Calculated properties

Q: What does PBEsol give for the band of the Si-O stretch of O bonded to Mo and Si (mixed with the antisymmetric Mo-O stretch of O bonded to Mo and Si; one mode per cell) at the reacting site after the step O-H* + O-MoOCl3* → (O)2MoOCl2* + HCl (earlier: MoOCl4 binds at O-H and loses Cl as HCl) on amorphous SiO2 with 4.1 OH per nm² (1.5 nm² cell) (remark: such values missed their lab check in r2SCAN+rVV10; one small patch, and a learned potential made the glass; another conformer than in r2SCAN+rVV10; the product may have lower forms)?
A: The harmonic normal-mode frequency is 918 cm⁻¹.

Task: estimate the r²SCAN+rVV10 result for the band of the Si-B stretch of BH2 bonded to two Si (mixed with the wag of BH2 bonded to two Si; the higher in wavenumber of 2 such; one mode per cell) at the reacting site after the step BH3(g) + H* → BH2* + H2(g) (at a surface Si atom) on H-terminated Si(001)-(2×1) (2.4 nm² cell) (remark: other bonds also changed, which the equation doesn't show; the product may have lower forms).
Answer: harmonic normal-mode frequency 674 cm⁻¹ and harmonic wavenumber after deuteration (H → D) 555 cm⁻¹

Q: What does RPBE at r²SCAN's lattice give for the H(i)-La(Zr) associate in hafnium zirconate (Pc, No. 7) (polar orthorhombic phase, Hf and Zr in alternate (001) planes, charge 0, C1 symmetry, local vibrational mode: the highest of 2, mainly a stretch of O-H)?
A: The mode frequency (harmonic) is 3501 cm⁻¹.

Q: What does rev-vdW-DF2 give for the band of the rock of CH3 bonded to N (the 3rd highest in wavenumber of 4 such; one mode per cell) at the reacting site after the step SiMe2(NMe2)2 → SiMe2(NMe2)* + NMe2* on clean (0001) face of α-phase Al2O3 (1.4 nm² cell) (remark: such values missed their lab check in r2SCAN+rVV10; other bonds also changed, which the equation doesn't show; the product may have lower forms)?
A: The harmonic normal-mode frequency is 1160 cm⁻¹.